The (01-12) surface of Sc2Cu17 in R-3m was studied in DFT (r2SCAN), where its surface formation energy equals 1.61 J/m2. The (001) surface of SrLaAuSi3 in Fmmm was studied in DFT (r2SCAN), where its surface formation energy equals 1.19 J/m2. A (21$\bar{3}$1)-oriented surface of iridium monoboride in P$\bar{6}$m2 was studied in DFT (PBEsol), where its surface formation energy equals 2.32 J/m2. Within DFT (r2SCAN), a (0001)-oriented surface of Fe$_2$Co$_2$Al in R$\bar{3}$m is found to have a surface formation energy of 2.74 J/m2. Within DFT (r2SCAN), a (151)-oriented surface of Sc$_3$MgIn in Cmcm is found to have a surface formation energy of 1.19 J/m2. A (121)-oriented surface of TiAu$_4$ in I4/m was studied in DFT (r2SCAN), where its surface formation energy equals 1.18 J/m2. Within DFT (r2SCAN), a (110)-oriented surface of cobalt distannide in C2/m is found to have a surface formation energy of 0.99 J/m2. Within DFT (r2SCAN), a (10$\bar{3}$)-oriented surface of La$_2$Pt$_4$B in P2$_1$/m is found to have a surface formation energy of 1.04 J/m2. A (001)-oriented surface of Zn$_2$Si$_2$Sb$_3$P in C2 was studied in DFT (r2SCAN) (remark: may be polar), where its surface formation energy equals 0.73 J/m2. A (11$\bar{2}$2)-oriented surface of MgCo$_6$Ge$_6$ in P6/mmm (spin polarization neglected) was studied in DFT (r2SCAN), where its surface formation energy equals 1.60 J/m2. The (100) surface of BaSr3Hf4O12 in P4/mmm was studied in DFT (r2SCAN), where its surface formation energy equals 1.25 J/m2. A (10$\bar{1}$3)-oriented surface of Ni$_{15}$CuSi$_{24}$ in P3m1 (spin polarization neglected) was studied in DFT (r2SCAN), where its surface formation energy equals 1.68 J/m2. Within DFT (r2SCAN), the (001) surface of perovskite LuGaO3 in Pnma is found to have a surface formation energy of 1.61 J/m2. The (10-11) surface of Ta11VN12 in R32 was studied in DFT (r2SCAN), where its surface formation energy equals 3.31 J/m2. Within DFT (r2SCAN), a (114)-oriented surface of CaBi$_2$Se$_2$F$_4$ in I4/mmm is found to have a surface formation energy of 0.44 J/m2. Within r2SCAN+rVV10, a (010)-oriented surface of In$_5$As$_3$Se$_3$ in Pmm2 is found to have a surface formation energy of 0.61 J/m2.